| Crystal | Space group | System | Method | Remark | Result | measured |
|---|---|---|---|---|---|---|
| cubic Rh | Fm$\bar{3}$m, No. 225 | triangular rhodium adatom island (10 atoms) on the (111)-oriented surface, unreconstructed, one layer high on the crystal's own sites, 6×6 cell, bounded by B steps (triangular microfacets) | DFT-PBEsol | - | electron work function 4.8 eV | - |
| Ir | Fm-3m | (210) surface, 15.5 Å slab, with a stepped cut in a cell of 4.71 × 7.19 Å at 77° | DFT (r2SCAN) | - | electron work function 5.2 eV | Ir (fcc, Fm-3m): work function = 5 eV (single crystal, (210) face, field emission) |
| hexagonal TaN | P$\bar{6}$m2, No. 187 | (10$\bar{1}$0) cleavage with Cr replacing Ta atoms at the fracture plane, WC-type structure, 2.95 Cr per nm² or 1 per 4 primitive cells of the plane, neutral cell, cut between atomic planes 1.70 Å apart, with N outermost on one side and Ta on the other, with Cr on the relaxed surface after cleaving | DFT (r2SCAN) | r2SCAN probably overstates the clean faces' magnetism; the clean faces are a reconstruction, which may need heat to form | electron work function (of the face with Cr, on the side cut with Ta outermost) 3.9 eV | - |
| cubic TiN | Fm$\bar{3}$m, No. 225 | (153) slab, unreconstructed, vicinal to Ti-ended (111), lowest-energy edge termination in PBEsol at midway chemical potentials, whose least coordinated atom is Ti with 3 neighbours, with 1 more N atom per period than the crystal and its terraces would have | DFT-PBEsol | not checked against measurements | electron work function 3.3 eV | TiN (Fm-3m): work function = 4.7 eV |
| Al(111) with a top layer of composition Al0.75Mg0.25 | - | - | DFT-PBEsol | the added element's arrangement is assumed | electron work function 3.8 eV | - |